Calculated properties

[r2SCAN+rVV10] Zr6TlB10Bi (space group P3m1): mass per unit volume = 7.67 g/cm3, energy relative to the most stable decomposition products = 54 meV per atom, cohesive energy (E_coh) = 6.67 eV per atom, total density of states (TDOS) at E_F = 0.11 per eV per atom
[r2SCAN meta-GGA] SnPd2Ba (space group P6_3/mmc), (11-24) face: WF = 3.22 eV
[r2SCAN+rVV10] Sn3Cd4PbLi8Te16 (space group Pm): mass per unit volume = 4.94 g/cm3, energy relative to the most stable decomposition products = 36 meV per atom, cohesive energy (E_coh) = 2.87 eV per atom
[r2SCANh] silver tantalate (space group R-3c): theoretical direct band gap = 3.30 eV, theoretical E_g^SOC = 3.15 eV, mass per unit volume = 9.28 g/cm3, energy relative to the most stable decomposition products = -6 meV per atom; vs measured: AgTaO3 (perovskite type): density = 9.244 g/cm³ (X-ray cell volume)
[r2SCAN+rVV10, against HSE06's band edges] trigonal hafnium molybdate (space group P-31c), H_i: formation energy of H_i⁺ at the VBM relative to H2 gas = -2.56 eV
[DD-RSH-CAM with spin-orbit coupling] Hf2Ba3K2O5ClF5 (space group P4/nmm): theoretical bandgap energy = 7.30 eV
[r2SCAN meta-GGA] Zr5Sn3O (space group P63/mcm), (10-12) surface: surface formation energy = 1.42 J/m²
[r2SCAN meta-GGA] BiTeO4 (space group Cc): theoretical direct band gap = 3.17 eV
[r2SCAN meta-GGA] ReAl3O6 (space group R-3): formation energy = -2.70 eV per atom
[HSE06 hybrid DFT] LaCaSiO3N (space group Pnma): magnetic moment per atom = 0.00 μB/atom
[r2SCAN meta-GGA] V2CuO5 (space group P1): B_0 = 137 GPa
[r2SCAN+rVV10] tellurium(VI) fluoride (space group R-3), (11-20) face: surface formation energy = 0.13 J/m²
[r2SCAN meta-GGA] NiAs-type magnesium monosulfide (space group P6_3/mmc), (10-12) face: surface formation energy = 0.80 J/m²
[r2SCAN+rVV10] Al5GaP6 (space group P31m), (10-10) face: surface formation energy = 1.04 J/m²
[r2SCAN meta-GGA] Al7OsRu5 (space group I4mm): magnetic moment per atom = 0.00 μB/atom
[r2SCAN meta-GGA] rubidium aluminate (space group Fd-3m): G = 47 GPa, Young's modulus = 122 GPa
[r2SCAN+rVV10] TaBiLi2O6 (space group R-3): volume per atom = 11.6 Å³/atom
[r2SCAN meta-GGA] AlLaTeO6 (space group P-31c), (10-12) face: E_vac − E_VBM = 6.55 eV
[r2SCAN+rVV10, with faces that a learned potential relaxed and DFT didn't] YSrSb (space group P4/nmm): energy of formation of a 5 nm nanocrystal based on surface slabs optimised with an ML potential instead of DFT = -0.798 eV per atom
[r2SCAN meta-GGA] Pb2InCu (space group I4/mcm): formation energy = 0.04 eV per atom
[r2SCAN meta-GGA] Zr4HgN3 (space group R-3m), (01-18) face: WF = 3.00 eV
[r2SCAN meta-GGA] Al4Si33C36 (space group P3m1): formation energy = -0.22 eV per atom
[r2SCAN+rVV10] SnHgAg2Te4 (space group P3m1): B_0 = 50 GPa
[r2SCAN+rVV10] cobalt ditelluride (space group P-3m1): mass per unit volume = 7.74 g/cm3, energy relative to the most stable decomposition products = 21 meV per atom, cohesive energy (E_coh) = 3.50 eV per atom, total density of states (TDOS) at E_F = 0.45 per eV per atom; vs measured: CoTe2 (marcasite, Pnnm): density = 8 g/cm³ (from X-ray cell), cohesive energy = 3.1 eV per atom (atomization enthalpy at 298 K, emf cell)
[r2SCAN+rVV10] Nb3SeS3 (space group Cm): B_0 = 111 GPa
[r2SCAN+rVV10] Ca4(CN2)N2 (space group Pnma): volume per atom = 15.2 Å³/atom
[r2SCAN meta-GGA] Ca2BN2H (space group P4/nmm): formation energy = -1.11 eV per atom
[r2SCAN+rVV10] C5O10BCl3 (space group P1): volume per atom = 17.8 Å³/atom
[r2SCAN+D4] NdTe3 (space group P21/m), (100) surface: surface formation energy = 0.30 J/m²
[DFT-LDA] AlCuPt4 (space group Cm), (001) face: surface formation energy = 1.62 J/m²
[r2SCAN meta-GGA] NaPd3Si2 (space group P6/mmm): formation energy = -0.54 eV per atom
[r2SCAN meta-GGA] Y4GeS4 (space group C2/m), (101) face: WF = 3.70 eV